Q: What does DFT (r2SCAN) give for a sheet of HfMoS4 (on the lattice of TiMoS4)?
A: The computed electronic band gap is 0.00 eV.